{"compound": "BaCsSb", "space_group": "P4/nmm", "method": "r²SCAN+rVV10 shifted to the HSE06 gap", "refractive index perpendicular to the c axis at 589 nm": 3.28, "nc(589 nm)": 3.19}
{"compound": "TiCu₂Rb₂S₄", "space_group": "P4₂/mcm", "method": "r²SCAN shifted to the HSE06 gap", "refractive index perpendicular to the c axis at 589 nm": 2.50, "nc(589 nm)": 2.24}
{"compound": "In2GeSe", "space_group": "I-42d", "method": "r²SCAN+rVV10 shifted to the HSE06 gap", "refractive index perpendicular to the c axis at 589 nm": 4.36, "nc(589 nm)": 4.54}
{"compound": "PdKCl₃", "space_group": "C2/m", "method": "r²SCAN+rVV10 shifted to the HSE06 gap", "refractive index for 589 nm light polarised at an angle of 36° to the a-axis": 1.59, "index of refraction at 589 nm for light polarized 48° from the c-axis": 1.92, "nb(589 nm)": 1.98}
{"compound": "uranyl selenate", "space_group": "P2₁/c", "method": "r²SCAN shifted to the HSE06 gap", "refractive index for 589 nm light polarised at an angle of 37° to the a-axis": 1.85, "index of refraction at 589 nm for light polarized 51° from the c-axis": 1.85, "nb(589 nm)": 1.89}
{"compound": "Ga₇Se₁₀", "space_group": "R32", "method": "r²SCAN+rVV10 shifted to the HSE06 gap", "refractive index perpendicular to the c axis at 589 nm": 2.76, "nc(589 nm)": 2.81}
{"compound": "NpCsGe₂Br₈", "space_group": "R3̄", "method": "r²SCAN+rVV10 shifted to the HSE06 gap", "refractive index perpendicular to the c axis at 589 nm": 2.03, "nc(589 nm)": 1.95}
{"compound": "ZrCu₂Ba₂Se₅", "space_group": "C2/m", "method": "r²SCAN+rVV10 shifted to the HSE06 gap", "refractive index for 589 nm light polarised at an angle of 14° to the a-axis": 2.97, "nb(589 nm)": 3.47, "index of refraction at 589 nm for light polarized 12° from the c-axis": 4.32}
{"compound": "Mg5FeCl12", "space_group": "C2/m", "method": "r²SCAN+U+rVV10 shifted to the HSE06 gap", "index of refraction at 589 nm for light polarized perpendicular to the ab-plane": 1.74, "refractive index n along [100] at λ = 589 nm": 1.77, "nb(589 nm)": 1.77}
{"compound": "C₁₆H₁₄N₂O", "space_group": "P2₁/m", "method": "r²SCAN+rVV10 shifted to the HSE06 gap", "nb(589 nm)": 1.70, "principal refractive index at 589 nm (axis close to the bc-plane normal)": 1.98, "index of refraction at 589 nm for light polarized 10° from the c-axis": 2.01}
{"compound": "MnNaSeS", "space_group": "Pmmn", "method": "r²SCAN shifted to the HSE06 gap", "refractive index n along [100] at λ = 589 nm": 4.59, "nb(589 nm)": 2.69, "nc(589 nm)": 3.38}
{"compound": "Ag2CrO4", "space_group": "Pnma", "method": "r²SCAN shifted to the HSE06 gap", "refractive index n along [100] at λ = 589 nm": 2.82, "nb(589 nm)": 2.91, "nc(589 nm)": 2.77}
{"compound": "C2H10CeCl3O3", "space_group": "P-1", "method": "r²SCAN+rVV10 shifted to the HSE06 gap", "index of refraction at 589 nm for light polarized 39° from the c-axis": 1.55, "refractive index for 589 nm light polarised at an angle of 8° to the a-axis": 1.58, "refractive index at 589 nm in a direction 17° from the b axis": 1.61}
{"compound": "Sn₂K₂RbCl₇", "space_group": "Imm2", "method": "r²SCAN+rVV10 shifted to the HSE06 gap", "refractive index n along [100] at λ = 589 nm": 2.09, "nb(589 nm)": 1.96, "nc(589 nm)": 1.82}
{"compound": "C8H10Cl2O2Ru", "space_group": "P-1", "method": "r²SCAN+rVV10 shifted to the HSE06 gap", "refractive index for 589 nm light polarised at an angle of 25° to the a-axis": 1.84, "index of refraction at 589 nm for light polarized 31° from the c-axis": 1.88, "index of refraction at 589 nm for light polarized 64° from the c-axis": 1.99}
{"compound": "AuBiS₂", "space_group": "P1", "method": "r²SCAN shifted to the HSE06 gap + SOC", "refractive index at 589 nm in a direction 22° from the b axis": 4.02, "index of refraction at 589 nm for light polarized 13° from the c-axis": 4.34, "refractive index for 589 nm light polarised at an angle of 13° to the a-axis": 4.55}
{"compound": "RhLiGeO₄", "space_group": "Imma", "method": "r²SCAN shifted to the HSE06 gap", "refractive index n along [100] at λ = 589 nm": 2.06, "nb(589 nm)": 2.20, "nc(589 nm)": 2.10}
{"compound": "NaP₇", "space_group": "I4₁/acd", "method": "r²SCAN shifted to the HSE06 gap", "refractive index perpendicular to the c axis at 589 nm": 2.81, "nc(589 nm)": 3.28}
{"compound": "Gd3BiO7", "space_group": "Cmcm", "method": "r²SCAN shifted to the HSE06 gap", "refractive index n along [100] at λ = 589 nm": 2.20, "nb(589 nm)": 2.18, "nc(589 nm)": 2.14}
{"compound": "CuDy₃SiSe₇", "space_group": "P6₃", "method": "r²SCAN shifted to the HSE06 gap", "refractive index perpendicular to the c axis at 589 nm": 3.03, "nc(589 nm)": 2.92}
{"compound": "Ba₃PN", "space_group": "P6₃/mmc", "method": "r²SCAN+rVV10 shifted to the HSE06 gap", "refractive index perpendicular to the c axis at 589 nm": 3.53, "nc(589 nm)": 3.44}
{"compound": "CsPrS2", "space_group": "P63/mmc", "method": "r²SCAN+rVV10 shifted to the HSE06 gap", "refractive index perpendicular to the c axis at 589 nm": 2.32, "nc(589 nm)": 2.22}
{"compound": "Ba5As2PO", "space_group": "Cmc21", "method": "r²SCAN+rVV10 shifted to the HSE06 gap", "refractive index n along [100] at λ = 589 nm": 3.27, "nb(589 nm)": 3.13, "nc(589 nm)": 2.83}
{"compound": "Li₆AsS₅I", "space_group": "Cc", "method": "r²SCAN shifted to the HSE06 gap", "refractive index for 589 nm light polarised at an angle of 5° to the a-axis": 2.10, "589 nm index of refraction with vibration direction nearly normal to (001)": 2.11, "nb(589 nm)": 2.12}